First-principles data

Task: estimate the HISS result for V_O defect in the interface region of a-SiO2 on a-InGaZnO4, interface model 2 (6.6 Å from interface 1 on the amorphous InGaZnO4 side) (remark: one site in one model; one charge is only metastable; the glass itself may hold the carrier; the defect moves or rebonds away from this site; a lower structure may be missing; the same calculation in HSE06 missed its lab check).
Answer: +2/0 trap level above the valence band edge of amorphous InGaZnO4 4.48 eV

Task: estimate the DFT (r2SCAN) result for Si_Ga point defect close to the interface of amorphous Al2O3 on amorphous InGaZnO4 (a-InGaZnO4 side, 0.3 Å from interface 2, site with 5 O nearest neighbors) (remark: one site in one model; a metastable level in HSE06; the glass itself may hold the carrier; not converged with the cell's size; the same calculation in HSE06 missed its lab check).
Answer: +2/+1 trap level above the valence band edge of amorphous InGaZnO4 0.10 eV